First-principles data

| compound | symmetry | functional | result |
|---|---|---|---|
| hexagonal ZrCu2Zn3 | P63/mmc | r2SCAN | ε″ (interband, 0.5 eV) 37; ε″ (interband, 0.75 eV) 44; ε″ (interband, 1 eV) 44; ε″ (interband, 1.25 eV) 47; ε″ (interband, 1.5 eV) 32; ε″ (interband, 2 eV) 18 |
| orthorhombic LaNi4Sn | Cmmm | r2SCAN | ε″ (interband, 3 eV) 9.2; ε″ (interband, 5 eV) 6.5 |
| Y2AlSe | Cmcm | r2SCAN | ε″ (interband, 3 eV) 6.2; ε″ (interband, 5 eV) 7.7 |
| tetragonal Pd3Cd | I4/mmm | r2SCAN | ε″ (interband, 3 eV) 10; ε″ (interband, 5 eV) 5.0 |